Computed values

## AgGaTe2(103)/CuAlTe2(103) junction, coincidence cell 2
hybrid DFT (HSE06) results
remark: not checked against measurements
valence-band edge of AgGaTe2 above that of CuAlTe2: 0.06 eV
conduction-band edge of AgGaTe2 above that of CuAlTe2: -0.98 eV

## Ag dissolved in W at 800 K
DFT (r2SCAN) results
Gibbs energy of GB segregation: -1.329 eV
minimum segregation energy: -1.715 eV
solute misfit volume: 0.977 Å^3

## Zr2Rh/ZnO(10-10) contact
DFT (r2SCAN) results
interfacial energy: -2.98 J/m^2

## hexagonal La(0001)/RuB2(110) stack
r²SCAN+rVV10 results
ideal work of separation (W_sep): 3.34 J/m^2
shortest nearest-neighbour distance across the interface: 2.64 Å
work function difference (La minus RuB2): -1.95 eV